{"compound": "Co7GeB16O32", "space_group": "C2", "method": "r²SCAN+U", "density [g/cm³]": 4.30, "energy above competing phases [meV/atom]": 79}
{"compound": "CeRhIn4Sb", "space_group": "P4/mmm, tetragonal", "system": "neutral Sb vacancy defect (VSb)", "method": "r²SCAN+rVV10", "change of the net moment by a vacancy [μB]": 0.00}
{"compound": "Na2AgIn3", "space_group": "Pmm2, orthorhombic", "method": "r²SCAN+rVV10", "shear modulus [GPa]": 18, "Young's modulus [GPa]": 47}
{"compound": "Hg8Te7S", "space_group": "F-43m", "method": "r²SCAN+rVV10", "formation energy [eV/atom]": -0.1}
{"compound": "TeSO4", "space_group": "Cc, monoclinic", "method": "G0W0@r²SCAN", "computed excess of the least direct gap over the band gap by G0W0, before the exciton [eV]": 0.34}
{"compound": "HoIrCu", "space_group": "Imma", "method": "r2SCAN", "density [g/cm³]": 13.96, "energy above competing phases [meV/atom]": -11, "states at Fermi level [per eV per atom]": 0.46}
{"compound": "ordered Ba0.0625Sr0.9375GeO3", "space_group": "Fm-3m, cubic", "method": "r²SCANh", "net magnetic moment [μB/atom]": 0.0}
{"compound": "η-Hf3N2", "method": "r²SCAN+rVV10", "shear modulus [GPa]": 154, "Young's modulus [GPa]": 377}
{"compound": "Zr5In3", "space_group": "P6_3/mcm, hexagonal", "method": "r2SCAN", "volume [Å³/atom]": 23}
{"compound": "CuMg2AlSe4", "space_group": "I-42m, tetragonal", "method": "the study of doping limits (r²SCAN, against HSE06's band edges)", "n-type doping limit below the conduction-band bottom [eV]": 1.01, "p-type doping limit above the valence-band top [eV]": 0.67, "higher doping limit [eV]": 1.01}
{"compound": "Ir8SiAs23", "space_group": "Pm, monoclinic", "system": "(010) surface", "method": "r2SCAN", "surface energy [J/m2]": 1.1}
{"compound": "Hf2ZrC2", "space_group": "R-3m, rhombohedral", "system": "(0001) surface", "method": "the study of adsorption in HSE06+D4 (starting from r²SCAN's structures)", "adsorption energy of H by HSE06+D4 [eV]": -1.68}